ωB97X-D3(BJ) gives gaseous BMe2Cl⁻ (doublet, anion of: chlorodimethylborane) (remark: the ion is at best metastable) a q_Hirshfeld(B) of -0.15 e, a Hirshfeld charge per methyl ligand of -0.27 e, a q_Hirshfeld(Cl) of -0.31 e, an unpaired spin population on boron from Hirshfeld analysis of 0.63, a spin population (Hirshfeld) of each Me ligand of 0.14 and an unpaired spin population on chlorine from Hirshfeld analysis of 0.09.
ωB97M-V//ωB97X-D3(BJ) gives gaseous HOPHO (remark: not checked against measurements) an electron affinity (adiabatic) of 1.96 eV.
scalar-relativistic Hartree-Fock predicts that the Pd + La system (two neutral atoms in free space) (lowest electronic state found, spin-unrestricted) (remark: unlike r2SCAN's) has a 2M_S at R = 0.7 Å of 5 and a 2M_S at R = 1.3 Å of 3.
PBEsol gives Mn-for-Cu substitution at the Σ5 (310)[001] STGB of θ-CuAl2 (one solute atom per 0.91 nm²) (remark: not checked against measurements) a Rice-Wang change in work of separation per solute atom, solute at its most stable site on either fracture surface (negative if embrittling) of 0.53 eV.
B3LYP-D4/C-PCM gives HF2⁻-induced splitting of Ge(OH)3-OGeH3 (GeO2 model cluster) at its Ge–O bond under aqueous conditions (3 further explicit waters, etchant at 1 mol/L, associative path) (remark: this method missed its lab check) an increase in Gibbs energy at 25 °C across the pair of points setting the barrier in ωB97M-V of 38.3 kJ mol⁻¹.
RPBE predicts that silicon substituted for cobalt at the Σ11 (113)[1-10] symmetrical tilt grain boundary in fluorite-structured CoSi2 (one antisite atom per 0.94 nm²) (remark: not checked against measurements; the antisite atom relaxes over 1 Å off that site) has a solute binding energy at the most stable site relative to a substitutional site in bulk CoSi2, negative if bound of 0.00 eV.
rev-vdW-DF2 predicts that the reaction Al(C2H5)I* → AlI* + C2H5* on Al/Sc-terminated Al3Sc(111) (remark: this method missed its lab check) has a forward activation barrier from the adsorbed reactant of 1.13 eV.
r2SCAN gives an ordered alloy with C substituting for 1 of 16 Si atoms in Si [Fd-3m, No. 227] (neutral Si15C cell of symmetry F-43m, in tension along [111], other stresses relaxed) (remark: the structure may change to another form before the highest stress) a d(Si–C) of the most stretched bond at tensile strain ε = 20% of 3.925 Å, a d(Si–C) of the most stretched bond at tensile strain ε = 22.5% of 4.091 Å and a d(Si–C) of the most stretched bond at tensile strain ε = 25% of 4.248 Å.
r2SCAN predicts that an O atom (bonded to 2 In and 1 Zn; to 2 In and 2 Zn without the defect; 2.23 Å from the defect) at an O vacancy (charge +2; the missing O was bonded to 2 In and 2 Zn; nearest metals In at 2.4 Å, Zn at 2.4 Å, In at 2.4 Å, Zn at 2.5 Å and Zn at 3.2 Å) in amorphous InGaZnO4 (cooled at 270 K/ps) (remark: such values missed their lab check; a learned potential made the glass) has an electric quadrupole coupling constant C_Q of the O-17 nucleus of 4.55 MHz and an asymmetry parameter of the nuclear quadrupole interaction of 0.49.
rev-vdW-DF2 gives Ni(EtCp)2 adsorbed on Al/Ni-terminated NiAl(110) precovered with 12.2 Al per nm² (1.64 nm² cell) a net QTAIM charge on the adsorbate of -1.09 e, a work-function difference between the surface with and without the adsorbate of -0.31 eV and a harmonic ν_max of the adsorbate of 3149 cm-1.
PBEsol gives the band of the S-H stretch of SH bonded to Hf (one mode per cell) at the reacting site after the step O-HfCl3* + H2S → O-HfCl2(SH)* + HCl (earlier: HfCl4 binds at O-H and loses Cl as HCl) on alpha-cristobalite SiO2 (101) surface carrying 4.9 × 10¹⁴ single silanols/cm² (1.6 nm² cell) (remark: such values missed their lab check in r2SCAN+rVV10; the product may have lower forms) a wave number (harmonic) of 2589 cm-1.
HSE06 predicts that Fe substituting for Ti in anatase TiO2 [I41/amd, No. 141] (charge 0, spin 2, about D2d symmetry, nucleus: Fe with 6 O at 1.83 to 1.98 Å, part of the defect and with the most spin) (remark: transition-metal guests' couplings missed their lab check; the orbital term is left out, and may be large) has a ⁵⁷Fe isotropic HFC constant of -19.8 MHz and an axial component T of the ⁵⁷Fe hyperfine tensor (A∥ = a_iso + 2T) of -3.79 MHz.
r2SCAN+rVV10//rev-vdW-DF2 predicts that the dissociation of adsorbed WOF into adsorbed WO and F on W(110) (remark: the same calculation in rev-vdW-DF2 missed its lab check) has a forward activation barrier from the adsorbed reactant of 1.33 eV.
r2SCAN gives a Ga atom (bonded to 4 O; 4.00 Å from the defect) at an O vacancy (charge 0; the missing O was bonded to 3 In and 1 Ga; nearest metals In at 1.3 Å, Ga at 2.0 Å, In at 2.4 Å, In at 2.5 Å and Zn at 3.1 Å) in amorphous In-Ga-Zn-O (In:Ga:Zn = 1:2:1) (remark: not checked against measurements; a learned potential made the glass; with the core hole its sign may differ) an initial-state Ga 1s core-level binding energy shift relative to the Ga average in the defect-free film of 0.36 eV and a Ga 1s binding energy shift in the initial-state approximation, relative to the same atom without the defect of 0.04 eV.
rev-vdW-DF2 predicts that an ordered monolayer of the phosphonic acid C4H11O3P (R-PO(OH)2 → RPO3* + H2, R = butyl) on adsorbate-free Cu(100) surface (remark: this kind of calculation missed its lab check) has a most favourable monolayer density in terms of energy per molecule (of 3.94, 4.51 and 5.26) of 3.94 molecules/nm².
HSE06 gives polar orthorhombic (Pca21) HfO2 with Cr on 18.8% of the cation sites and compensating vacancies on 4.69% of the O sites (stress-free, one quasi-random Hf26Cr6O61 cell, single domain, axis 1 the long one and 3 along the polarization as counted from fluorite) (remark: not checked against measurements) a piezoelectric stress coefficient e33 of -1.89 C/m², a piezoelectric stress coefficient e31 of -1.46 C/m², a piezoelectric stress coefficient e32 of -1.00 C/m², a piezoelectric stress coefficient e15 of -0.31 C/m² and a piezoelectric stress coefficient e24 of 0.31 C/m².
r2SCAN+rVV10 predicts that the reaction Si-O + HF → Si-F + H-O of one molecule with one Si-O bond in organosilicate glass (SiCOH) with two methyl groups to three Si (modelled as Si27C18O45H54) (at one 1.63 Å bond picked as typical, with the attacked Si bonded to 3 O and 1 C, and the leaving O to 2 Si at an angle of 145° to the bond) (remark: the glass is a bond-switching model) has a ΔZPE of the pre-reaction complex (vs. free molecule + bare glass) of 0.07 eV, a transition-state ΔZPE with respect to the free molecule and the bare glass of 0.03 eV and a ZPE(products) − ZPE(free reactant molecule) − ZPE(empty glass) of 0.09 eV.
rev-vdW-DF2 gives loss of one Cl atom from adsorbed SiCl2CH3 to the surface, forming SiClCH3* and Cl*, on Si-terminated NbSi2(10-12) (remark: not checked against measurements) a reaction energy with each species adsorbed separately of -0.39 eV.
LAK on r2SCAN geometries gives InGaZnO4 (R3m) with Al on 6.25% of the Zn sites (7.7×10²⁰ cm⁻³) (crystal with Ga and Zn in separate layers, periodic array of neutral dopants, at the undoped r2SCAN lattice, no spin-orbit coupling) (remark: not checked against measurements) a ratio of doped to pristine band group velocity at the Fermi level, with supercell folding corrected for of 1, an unfolded spectral weight at the Fermi level of 99 %, an aluminum admixture in the band at the Fermi energy of 0.2 % and a Fermi-surface band character from the original atom on the dopant site, before substitution of 0.5 %.
r2SCAN ΔSCF on r2SCAN+rVV10 geometries predicts that a surface O atom (bonded to H and 2 Hf; 1.3 Å below the surface's top heavy atom; one of 5 alike) of amorphous HfO2 with 6.7 OH groups/nm² (remark: its lab check passed, but had no case like this; one small patch, and a learned potential made the glass) has an O 1s CEBE (vs. vacuum, calibrated to one measured line) of 536.52 eV, a XPS chemical shift of O 1s from the substrate component of 2.17 eV, an initial-state O 1s chemical shift referenced to the substrate signal of 0.99 eV and a final-state contribution to the O 1s core-level shift relative to the substrate peak of 1.18 eV.
G0W0@r2SCAN + r2SCAN relaxation energies predicts that Pd on Al's site in wurtzite AlN [P63mc] (remark: less sure for a partly filled d or f shell; an unsure finite-size correction; the host's gap may be too narrow; not converged with the cell's size; not checked against measurements) has a (-3/-2) triple acceptor level above the valence band of 4.83 eV.
transition-state theory with Eckart tunneling on r2SCAN-D4//ωB97X-D3(BJ) predicts that the gas-phase protolysis HfF4 + HCl → HfClF3 + HF (remark: the same calculation in ωB97M-V missed its lab check on rates) has a log10 k at 100 °C (high-pressure limit, k in cm³ molecule⁻¹ s⁻¹) of -12.8, a log10 k at 200 °C (high-pressure limit, k in cm³ molecule⁻¹ s⁻¹) of -12.7, a log10 k at 300 °C (high-pressure limit, k in cm³ molecule⁻¹ s⁻¹) of -12.6 and a log10 k at 400 °C (high-pressure limit, k in cm³ molecule⁻¹ s⁻¹) of -12.6.
DD-r2SCAN + one-dimensional multiphonon theory with HSE06 coupling predicts that W substituting for Hf in Hf1 O4 Zr1 [Pc, No. 7] (net spin 1 μB at charge -3 and 0 μB at charge -4) (remark: the repulsion is overstated; such values missed their lab check badly, and real capture can be far faster) has a direct non-radiative multiphonon capture cross-section for electrons at 300 K, defect initially in charge state -3 of 1.6e-20 cm².
DD-PBE0 gives interstitial oxygen in amorphous indium gallium zinc oxide (In:Ga:Zn = 4:2:3) (at a site where it rests at charge 0 as a peroxide ion, with O bonded to In at 2.11 Å, In at 2.29 Å, and O bonded to In at 2.17 Å, In at 2.21 Å, Fermi level at the conduction band minimum, against ½O2) (remark: a learned potential made the glass; not checked against measurements, and a related check on crystals missed; a single hole may be bound too weakly; one site in one model) a formation energy in charge state -1 of 0.33 eV.